Computed values

The 12 O atoms (those within 4 Å of the defect) at interstitial H (charge -1; as H on metal; nearest metals In at 1.8 Å, Ga at 2.1 Å, Ga at 3.1 Å, Ga at 3.4 Å and Ga at 3.7 Å) in non-crystalline In-Ga oxide of metal composition In:Ga = 1:2 was studied in r2SCAN meta-GGA (remark: not checked against measurements; a learned potential made the glass; usually not the lowest form at this charge; without the cell's charged background, about 0.2 eV higher per unit of positive charge), where its average initial-state O 1s core-level binding energy shift relative to the same atoms in the defect-free structure equals -0.25 eV.
Within r2SCAN meta-GGA, the 11 O atoms (those within 4 Å of the defect) at an O vacancy (charge +2; the missing O was bonded to 3 In; nearest metals In at 2.3 Å, In at 2.4 Å, In at 3.0 Å, Ga at 3.5 Å and In at 3.6 Å) in low-density amorphous InGaZnO4 (5.53 g/cm³) (remark: not checked against measurements; a learned potential made the glass; includes a lasting rearrangement of the glass; without the cell's charged background, about 0.2 eV higher per unit of positive charge) is found to have an average initial-state O 1s core-level binding energy shift relative to the same atoms in the defect-free structure of 0.24 eV.
Within PBEsol on r2SCAN geometries, the model's 2 O atoms bonded to two Si in the amorphous HfO2 in a stack of MIM capacitor with TiN(001) electrodes, amorphous HfO2 and amorphous SiO2 dielectrics and 1.7 added O per nm² (remark: atoms' shifts narrowly missed their lab check; one small model of the interface; the shift's zero is unsure by a few tenths of an eV) is found to have an average initial-state O 1s chemical shift referenced to the mean peak position in amorphous HfO2 between 3 and 5.5 Å from the metal of 0.15 eV, a minimum initial-state O 1s binding energy minus the mean value in the amorphous HfO2 layer 3–5.5 Å from the metal of -0.25 eV and a maximum initial-state O 1s core-level shift relative to the mean line in amorphous HfO2 3 to 5.5 Å from the metal of 0.56 eV.
Within r2SCAN meta-GGA, the 12 O atoms (those within 4 Å of the defect) at interstitial H (charge -1; as H on metal; nearest metals Ga at 1.6 Å, Ga at 2.3 Å, Ga at 2.6 Å, Ga at 2.7 Å and Ga at 3.1 Å) in Ga2O3 with an amorphous structure (remark: not checked against measurements; a learned potential made the glass; usually not the lowest form at this charge; includes a lasting rearrangement of the glass; without the cell's charged background, about 0.2 eV higher per unit of positive charge) is found to have an average initial-state O 1s core-level binding energy shift relative to the same atoms in the defect-free structure of -0.04 eV.